1. (100)-oriented orthorhombic Ca2MgPAs surface (Cmc21, No. 36), t_film = 8.4 Å: r2SCAN+rVV10 surface energy 1.21 J/m2
2. (110)-oriented tetragonal Pt5Pd surface (P4/mmm, No. 123), t_film = 7.8 Å: r2SCAN surface energy 1.98 J/m2
3. AgCuTl2Cl6 (I4/mmm), (100) surface, 13.7 Å film: PBEsol surface energy 0.24 J/m2
4. (11-20)-oriented rhombohedral TiTa2Ru4Al surface (R-3m, No. 166), t_film = 10.9 Å: PET-MAD-S 1.6 (machine-learned potential) surface energy 2.52 J/m2
5. (11-20)-oriented rhombohedral PtAu3 surface (R-3m, No. 166), t_film = 5.7 Å: LDA (remark: doubtful: it includes the strain energy of another functional's geometry) surface energy 1.98 J/m2
6. (100)-oriented orthorhombic CaCuP2 surface (Cmcm, No. 63), t_film = 10.2 Å: r2SCAN surface energy 0.93 J/m2
7. (101)-oriented tetragonal Mg5Pt3 surface (I4/mcm, No. 140), t_film = 9.4 Å: r2SCAN surface energy 1.11 J/m2
8. (110)-oriented tetragonal Pb2Sn2SSe3 surface (P4mm, No. 99), t_film = 9.0 Å: PET-OMat-S (machine-learned potential) surface energy 0.18 J/m2
9. La3Pd2Au3 (Cmcm), (110) surface, 7.7 Å film: r2SCAN+SOC (remark: doubtful: it includes the strain energy of another functional's geometry) surface energy 1.12 J/m2
10. (11-20)-oriented trigonal Mg2CdZnSe4 surface (P3m1, No. 156), t_film = 4.2 Å: r2SCAN surface energy 0.36 J/m2
11. ZrS (P4/nmm), (100) surface, 5.4 Å film: LDA (remark: doubtful: it includes the strain energy of another functional's geometry) surface energy 1.69 J/m2
12. (110)-oriented CsCl-type VRu surface, t_film = 12.6 Å: SOGGA (remark: doubtful: it includes the strain energy of another functional's geometry) surface energy 2.80 J/m2